triclinic VAg₂RbBr₆ (space group P1, no. 1)
functional: r2SCAN+U+rVV10
magnetization M: 0.20 μB per atom

rhombohedral Rh₃Mn₃Se₈ (space group R-3m, no. 166)
functional: r2SCAN
magnetization M: 0.29 μB per atom

hexagonal La₃TcO₉B (space group P6₃, no. 173)
functional: r2SCAN
magnetization M: 0.00 μB per atom

Rb2UBr6 (space group P21/c)
functional: r2SCAN+U
magnetization M: 0.22 μB per atom

MnV4S8 (space group C2/m)
functional: r2SCAN
magnetization M: 0.00 μB per atom

cubic PuCs₂Cl₆ (space group Fm-3m, no. 225)
functional: r2SCAN+U
magnetization M: 0.44 μB per atom

CsTlCoCl6 (space group C2)
functional: r2SCAN+U+rVV10
magnetization M: 0.00 μB per atom

Pd2VTe3 (space group P21/m)
functional: r2SCAN+rVV10
magnetization M: 0.00 μB per atom

trigonal AlMn₈Ti₃ (space group P3m1, no. 156)
functional: r2SCAN
magnetization M: 0.00 μB per atom

MoPt2-type Ni₂Cr
functional: r2SCAN
magnetization M: 0.00 μB per atom

cubic VNi₃S₄ (space group P-43m, no. 215)
functional: r2SCAN
magnetization M: 0.37 μB per atom

monoclinic Cu₂Eu₂CaO₆ (space group C2/c, no. 15)
functional: r2SCAN
magnetization M: 1.27 μB per atom

trigonal Pu₂ThO₆ (space group P-3m1, no. 164)
functional: r2SCAN+U
magnetization M: 0.00 μB per atom

orthorhombic MnCaSrS₃ (space group Cmcm, no. 63)
functional: r2SCAN
magnetization M: 0.00 μB per atom

trigonal NpMgRbBr₆ (space group P-31c, no. 163)
functional: r2SCAN+rVV10
magnetization M: 0.44 μB per atom

CaFeF5 (space group C2/c)
functional: r2SCAN+U
magnetization M: 0.00 μB per atom

monoclinic CuPt₂Rh₃ (space group C2/m, no. 12)
functional: r2SCAN
magnetization M: 0.39 μB per atom

monoclinic Pu₂CrLi₃S₆ (space group C2/m, no. 12)
functional: r2SCAN
magnetization M: 0.00 μB per atom

monoclinic PuCeLa₂N₄ (space group P2/m, no. 10)
functional: r2SCAN
magnetization M: 0.00 μB per atom

tetragonal ZnMgY₆ (space group I4/mmm, no. 139)
functional: r2SCAN
magnetization M: 0.00 μB per atom

tetragonal PdNi₂V₂ (space group P4/mbm, no. 127)
functional: r2SCAN
magnetization M: 0.00 μB per atom

monoclinic Rb₂Co(SO₄)₂·6H₂O (space group P2₁/c, no. 14)
functional: r2SCAN+U
magnetization M: 0.10 μB per atom

cubic Sn₂Eu₂O₇ (space group Fd-3m, no. 227)
functional: r2SCAN
magnetization M: 1.09 μB per atom

Fe2CoRhN (space group P4/mmm)
functional: r2SCAN
magnetization M: 1.70 μB per atom